## the gas-phase ion-pair formation e⁻ + In(hfac) → In⁺ + hfac⁻ + e⁻, hfac: hexafluoroacetylacetonato
PBE0-D3(BJ)//ωB97X-D3(BJ) results
remark: not checked against measurements
reaction threshold energy from thermochemistry at 0 K: 6.03 eV

## capture of a free electron by vapor-phase Al(GeH3)Cl2 with dissociation to AlCl2⁻ + GeH3
ωB97M-V//ωB97X-D3(BJ) results
remark: not checked against measurements
reaction threshold energy from thermochemistry at 0 K: 0.54 eV

## dissociative electron attachment to gas-phase ZrH2F yielding ZrHF⁻ + H
CCSD(T)//ωB97X-D3(BJ) results
remark: not checked against measurements; spin-contaminated
reaction threshold energy from thermochemistry at 0 K: 2.22 eV

## dissociative electron attachment to gas-phase NiO(OH) yielding Ni(OH)⁻ + O
B2GP-PLYP-D3(BJ)//ωB97X-D3(BJ) results
remark: not checked against measurements; a ground state's spin is unsure
reaction threshold energy from thermochemistry at 0 K: 2.73 eV

## the gas-phase dissociative electron attachment e⁻ + GeH2(NMe2)2 → GeH2(NMe2)⁻ + NMe2
PBE0-D3(BJ)//ωB97X-D3(BJ) results
remark: not checked against measurements
reaction threshold energy from thermochemistry at 0 K: 1.39 eV

## gas-phase dissociative ionization e⁻ + EtCHO → CH2CHO + CH3⁺ + 2 e⁻, parent molecule: propanal
B2GP-PLYP-D3(BJ)//ωB97X-D3(BJ) results
remark: this method's mean absolute error is over its lab check's limit
reaction threshold energy from thermochemistry at 0 K: 13.26 eV

## the gas-phase dissociative electron attachment e⁻ + Y(EtCp) → Y + EtCp⁻
PBE0-D3(BJ)//ωB97X-D3(BJ) results
remark: not checked against measurements; a ground state's spin is unsure; an atom's spin-orbit lowering may be too small
reaction threshold energy from thermochemistry at 0 K: 2.29 eV

## dissociative electron attachment to gas-phase AsOBr yielding AsBr⁻ + O
CCSD(T)//ωB97X-D3(BJ) results
remark: not checked against measurements
reaction threshold energy from thermochemistry at 0 K: 3.78 eV

## gas-phase dissociative electron attachment e⁻ + SiMe(OH)3 → Si(OH)3⁻ + CH3
r2SCAN-D4//ωB97X-D3(BJ) results
remark: not checked against measurements
reaction threshold energy from thermochemistry at 0 K: 2.70 eV

## gas-phase reaction e + Ir(OH)2 → OH⁺ + Ir(OH) + 2e
ωB97M-V//ωB97X-D3(BJ) results
remark: not checked against measurements; a ground state's spin is unsure; spin-contaminated
reaction threshold energy from thermochemistry at 0 K: 16.89 eV

## NCC⁻ formation from gaseous HC3N by electron-induced dipolar dissociation with loss of CH⁺, parent molecule: cyanoacetylene
r2SCAN-D4//ωB97X-D3(BJ) results
remark: not checked against measurements
reaction threshold energy from thermochemistry at 0 K: 17.19 eV

## gas-phase EI fragmentation GeH2Br + e⁻ → [GeHBr]⁺ + H + 2e⁻
PBE0-D3(BJ)//ωB97X-D3(BJ) results
remark: not checked against measurements
reaction threshold energy from thermochemistry at 0 K: 11.02 eV

## the gas-phase dissociative ionization e⁻ + Mo(NtBu)2(OH)2 → Mo(NtBu)2(OH)⁺ + OH + 2 e⁻
ωB97M-V//ωB97X-D3(BJ) results
remark: not checked against measurements
reaction threshold energy from thermochemistry at 0 K: 11.39 eV

## gas-phase dissociative electron attachment e⁻ + TeH(NMe2) → Te(NMe2) + H⁻
CCSD(T)//ωB97X-D3(BJ) results
remark: not checked against measurements
reaction threshold energy from thermochemistry at 0 K: 1.83 eV

## dissociative electron capture by VO(OH)2 in the gas phase giving VO(OH) + OH⁻
B2GP-PLYP-D3(BJ)//ωB97X-D3(BJ) results
remark: not checked against measurements
reaction threshold energy from thermochemistry at 0 K: 3.14 eV

## gas-phase ion-pair formation e⁻ + HfEt(NMe2)2 → Hf(NMe2)2⁺ + C2H5⁻ + e⁻
PBE0-D3(BJ)//ωB97X-D3(BJ) results
remark: not checked against measurements
reaction threshold energy from thermochemistry at 0 K: 8.79 eV

## gas-phase dissociative ionization e⁻ + B(NMe2)2 → B(NMe2) + NMe2⁺ + 2 e⁻
r2SCAN-D4//ωB97X-D3(BJ) results
remark: not checked against measurements; a ground state's spin is unsure; the ion is taken intact, though it has a lower isomer
reaction threshold energy from thermochemistry at 0 K: 12.04 eV

## dissociative electron attachment to gas-phase SiF3 yielding SiF2⁻ + F
ωB97M-V//ωB97X-D3(BJ) results
remark: not checked against measurements
reaction threshold energy from thermochemistry at 0 K: 4.07 eV

## the gas-phase dissociative ionization e⁻ + Hf(NMe2)3(NEtMe) → Hf(NMe2)3 + NEtMe⁺ (rearranged) + 2 e⁻
B2GP-PLYP-D3(BJ)//ωB97X-D3(BJ) results
remark: not checked against measurements
reaction threshold energy from thermochemistry at 0 K: 9.38 eV

## gas-phase DEA reaction AsOCl + e⁻ → AsO + Cl⁻
r2SCAN-D4//ωB97X-D3(BJ) results
remark: not checked against measurements
reaction threshold energy from thermochemistry at 0 K: -0.03 eV

## gas-phase dissociative electron attachment e⁻ + P(tBu)Cl2 → P(tBu)Cl⁻ + Cl
PBE0-D3(BJ)//ωB97X-D3(BJ) results
remark: not checked against measurements
reaction threshold energy from thermochemistry at 0 K: 2.31 eV

## electron-induced loss of a singly charged fluorine cation from gas-phase SiF2(NCO) leaving neutral SiF(NCO) and 2 free electrons
CCSD(T)//ωB97X-D3(BJ) results
remark: not checked against measurements
reaction threshold energy from thermochemistry at 0 K: 21.97 eV

## electron-induced loss of a singly charged chlorine cation from gas-phase LaOCl leaving neutral LaO and 2 free electrons
CCSD(T)//ωB97X-D3(BJ) results
remark: not checked against measurements
reaction threshold energy from thermochemistry at 0 K: 17.69 eV

## gas-phase ion-pair formation e⁻ + MoCp2Br2 → MoCpBr2⁺ + Cp⁻ + e⁻
r2SCAN-D4//ωB97X-D3(BJ) results
remark: not checked against measurements
reaction threshold energy from thermochemistry at 0 K: 7.76 eV